O vacancy with added H near the interface of SiO2 on 4H-SiC(11-20), 0.6 Å from interface 1 on the amorphous SiO2 side | HISS (remark: one site in one model; the passivant doesn't stay bonded at the defect; not checked against measurements) | passivation reaction energy (negative if exothermic) exchanging atoms with H2 molecules (Fermi level at mid-gap of 4H-SiC): 0.15 eV
Ga vacancy with added H near the interface of amorphous SiO2 on amorphous InGaZnO4 (model 2), 2.4 Å from interface 1 on the amorphous InGaZnO4 side | r²SCAN (remark: one site in one model; includes a wider rearrangement of the stack; the defect moves or rebonds away from this site; not checked against measurements) | passivation reaction energy (negative if exothermic) exchanging atoms with H2 molecules (Fermi level at mid-gap of amorphous InGaZnO4): -1.95 eV
missing O atom with 2 H atoms added, near the boundary of amorphous Al2O3 on amorphous InGaZnO4, 5.1 Å from interface 2 on the amorphous Al2O3 side | r²SCAN (remark: one site in one model; includes a wider rearrangement of the stack; a lower structure may be missing; the passivant doesn't stay bonded at the defect; an unsure charge correction; not checked against measurements) | passivation reaction energy (negative if exothermic) exchanging atoms with H2 molecules (Fermi level at mid-gap of amorphous InGaZnO4): -2.55 eV